Computed values

Cu2HgGeTeSe3(11-1) [No. 8], terminated by a half-occupied layer of Hg, with Se beneath; r2SCAN+rVV10; mean surface energy 0.51 J/m²; mean tensile surface stress averaged over directions -0.3 N/m
EuHg(100) [No. 221], Hg-terminated, with Eu beneath and, on the other side, Eu-terminated, with Hg beneath; DFT (r2SCAN); mean surface energy 0.86 J/m²; mean tensile surface stress averaged over directions 0.2 N/m
LaRu2Al2B [P4/mmm], (101) surface, ending in RuB over Al and, on the other side, ending in Al over LaRu; DFT (r2SCAN); mean surface energy 2.06 J/m²; mean tensile surface stress averaged over directions 0.6 N/m
Y5Ge3O(0001) [No. 193], Y2O-terminated, with Y3Ge3 beneath and, on the other side, Y3Ge3-terminated, with Y2O beneath; DFT (r2SCAN); mean surface energy 1.26 J/m²; mean tensile surface stress averaged over directions 0.2 N/m
CuAu-ordered copper indium selenide(100), CuSe-terminated, with InSe beneath and, on the other side, InSe-terminated, with CuSe beneath; r2SCAN+rVV10; mean surface energy 0.69 J/m²; mean tensile surface stress averaged over directions 0.7 N/m
Ca7CuPt2O12(001) [No. 5], O-terminated, with 2 Ca beneath and, on the other side, Ca-terminated, with O beneath; DFT (r2SCAN); mean surface energy 1.35 J/m²; filled surface states above valence top 0.21 eV; empty surface states below conduction bottom 0.73 eV; mean tensile surface stress averaged over directions 1.1 N/m
Hf6NiSb2(11-20) [No. 189], terminated by 2 Hf, with NiSb2 beneath and, on the other side, Hf-terminated, with 2 Hf beneath; DFT (r2SCAN); mean surface energy 1.77 J/m²; mean tensile surface stress averaged over directions 0.7 N/m
LaNi3Al9(10-11) [No. 155], Al-terminated, with Ni, Al and Al beneath and, on the other side, La-terminated, with NiAl beneath; DFT (r2SCAN); mean surface energy 1.56 J/m²; mean tensile surface stress averaged over directions 1.5 N/m
TiTa4W3 [Pmmm], (011) surface, ending in TaW over TaW and TaW and, on the other side, ending in TiTa over TaW; DFT (r2SCAN); mean surface energy 3.06 J/m²; mean tensile surface stress averaged over directions 2.5 N/m
La5V3O7Se6 [Pmmn], (010) surface, ending in LaO (out of LaOSe) over O and, on the other side, ending in Se (out of LaOSe) over La; DFT (r2SCAN); mean surface energy 0.90 J/m²; mean tensile surface stress averaged over directions 0.0 N/m
LaNiPtGa2(001) [No. 129], terminated by a half-occupied layer of La, with Ga beneath and, on the other side, terminated by a half-occupied layer of La, with Pt beneath; DFT (r2SCAN); mean surface energy 1.41 J/m²; mean tensile surface stress averaged over directions 1.1 N/m
HfMoO4(110) [No. 12], O-terminated, with Mo beneath and, on the other side, O-terminated, with Hf beneath; r2SCAN+U; mean surface energy 1.48 J/m²; filled surface states above valence top 0.37 eV; mean tensile surface stress averaged over directions 1.1 N/m
AgAlSeS(110) [No. 9], Ag-terminated, with Se beneath and, on the other side, Se-terminated, with Al beneath; DFT (r2SCAN); mean surface energy 0.44 J/m²; mean tensile surface stress averaged over directions 0.1 N/m
MnIr6Al5 [Cmmm], (001) surface, ending in MnAl2 over 3 Ir and, on the other side, ending in 3 Ir over 3 Al; DFT (r2SCAN); mean surface energy 3.00 J/m²; mean tensile surface stress averaged over directions 3.3 N/m
La2CP(010) [No. 1], P-terminated, with 2 La and CP beneath and, on the other side, terminated by 2 La, with CP beneath; DFT (r2SCAN); mean surface energy 0.90 J/m²; mean tensile surface stress averaged over directions 0.7 N/m
Co6Al5Si(021) [No. 65], terminated by a half-occupied layer of Co, with Al and Co beneath and, on the other side, terminated by a half-occupied layer of Co, with Al, Co, Al and Co beneath; DFT (r2SCAN); mean surface energy 2.58 J/m²; mean tensile surface stress averaged over directions 2.3 N/m